Calculated properties

Lu substituting for Ta in TaSi2 (space group P3212) (1 in 9) was studied in PBEsol, where its DOS near E_F (about ±0.4 eV) equals 0.271 states/eV per atom. Within r²SCAN+D3(BJ), N2SI2 (space group P21/c) is found to have a volume per atom of 28.4 Å³/atom. A zirconium substitutional on niobium in ordered NbGa1.5Al1.5 (space group P-4m2) (1 out of 8) was studied in LDA (remark: doubtful: it includes the strain energy of another functional's geometry), where its ΔE_sub equals -0.39 eV. Within r²SCAN+D3(BJ), a sheet of InRhBr6 (space group C2) (1 layer) is found to have a CBM depth below vacuum of 4.73 eV. Within vdW-DF2, Mo2V2S5Te3 (space group Cm) is found to have a DOS near E_F (about ±0.4 eV) of 0.549 states/eV per atom. The (001) surface of AuBiTe (space group P213) (3.4 Å film) was studied in r²SCAN, where its surface energy σ equals 0.18 J/m^2. A film, in (0001) orientation, of BaPb3 (roughly 14 Å in thickness, outermost Pb sites occupied by Sb) was studied in PBEsol, where its work function Φ equals 3.45 eV. A ruthenium substitutional on bismuth in rhombohedral Bi2Te3 (1 out of 14) was studied in r²SCAN+rVV10+SOC (remark: doubtful: it includes the strain energy of another functional's geometry), where its ΔE_sub equals 0.86 eV. Within PET-OMat-S (machine-learned potential), Mn3CoSi(001) surface (space group P2_13) (11.9-Å-thick slab) is found to have a surface energy σ of 2.46 J/m^2. As measured, AgGaS2 (I-42d) has a formation enthalpy of -302.8 kJ/mol (298 K, EMF). Within optPBE-vdW, chalcopyrite AgGaS2 (space group I-42d) (remark: doubtful: it includes the strain energy of another functional's geometry) is found to have an enthalpy of formation of -0.60 eV atom⁻¹. Within HSE12s, CoCuSn4(101) surface (space group P4/mmm) (3.6-Å-thick slab) is found to have a calculated electronic band gap of 0.00 eV. The (11-20) surface of Y3Sb2Te (space group P-3m1) (8.6 Å film) was studied in BLYP, where its DOS near E_F (about ±0.2 eV) equals 0.527 states/eV per atom.